| Crystal | Symmetry | Functional | Remark | Total magnetic moment per atom [μ_B/atom] |
|---|---|---|---|---|
| TaSeCl | F$\bar{4}$3m | vdW-DF-cx | - | 0.00 |
| WO$_{2}$ | P2$_{1}$/c | r2SCAN+U | - | 0.00 |
| Cu$_{2}$Mg$_{5}$NiO$_{8}$ | P4/mmm | r2SCAN+U | - | 0.00 |
| LiMg5NbO8 | Immm | HSE | - | 0.00 |
| SnGe$_{2}$S$_{5}$ | R3m | r2SCAN+rVV10 | - | 0.00 |
| TiZnAl2 | P4/mmm | r²SCAN | - | 0.00 |
| Ta$_{2}$S | P4/nmm | vdW-DF3-opt2 | - | 0.00 |
| GdO | P3m1 | r²SCAN | the magnetic order is undecided | 1.38 |
| Rb2SnTe5 | I4/mcm | r2SCAN+rVV10 | - | 0.00 |
| Ga2O3 | Pnma | r²SCAN | - | 0.00 |
| KBaSrYTi$_{4}$O$_{12}$ | Imm2 | HSE | - | 0.00 |
| RbBa$_{3}$V$_{2}$ReO$_{12}$ | P$\bar{3}$m1 | r²SCAN | - | 0.00 |
| LiNbCu$_{2}$ | I$\bar{4}$ | r²SCAN | - | 0.00 |
| SrLa$_{2}$Ga$_{2}$O$_{7}$ | Ama2 | r²SCAN | - | 0.00 |
| YbHgSn2P2 | P-3m1 | r2SCAN+rVV10 | - | 0.00 |
| PbMgSe$_{2}$ | R$\bar{3}$m | r2SCAN+rVV10 | - | 0.00 |
| Hf$_{12}$TlPbGe$_{4}$C$_{6}$ | P3 | r²SCAN | - | 0.00 |
| YTh$_{5}$ | P$\bar{3}$m1 | r²SCAN | the magnetic order is undecided | 0.01 |
| Bi2Sn3Se6 | R-3m | r2SCAN+rVV10 | - | 0.00 |
| Hf3Ta3N8 | P-6 | r²SCAN | - | 0.00 |
| BiVMoO$_{7}$ | P2$_{1}$ | r2SCAN+rVV10 | - | 0.00 |
| Ac$_{3}$GeSe$_{2}$ | Immm | r²SCAN | - | 0.00 |
| Sn$_{9}$As$_{6}$OS$_{2}$ | Cm | r²SCAN | - | 0.00 |
| SbSeBr | R3m | r2SCAN+rVV10 | - | 0.00 |
| Ti$_{4}$Sb$_{3}$O$_{2}$ | P4/mmm | r²SCAN | - | 0.00 |
| W$_{3}$Ge | Cmcm | r²SCAN | - | 0.00 |
| CdZn$_{3}$SeS$_{3}$ | Cm | r²SCAN | - | 0.00 |
| Sr$_{9}$Bi$_{2}$Te$_{6}$ | P$\bar{3}$m1 | r2SCAN+rVV10 | - | 0.00 |
| ScSe$_{3}$ | P2$_{1}$/m | rev-vdW-DF2 | - | 0.00 |
| MAX-phase Mn$_{2}$GaC | - | r²SCAN | - | 0.00 |
| Nd$_{3}$Y$_{2}$Ge$_{3}$ | P6$_{3}$/mcm | r²SCAN | 4f moments left out; the magnetic order is undecided | 0.11 |
| Ni5SnBi | Cmcm | r²SCAN | the magnetic order is undecided | 0.17 |